r²SCAN+rVV10 run on Y5Ru2Te2 [#64] finished: volume = 25.8 Å³ per atom
r2SCAN run on Tl2SrP2O6 [#12] finished: volume = 16.6 Å³ per atom
r²SCAN+rVV10 run on C18H24CuN12O10V2 [P-1] finished: volume = 9.9 Å³ per atom
r²SCAN+rVV10 run on Ag5InTe6 [#12] finished: volume = 25.3 Å³ per atom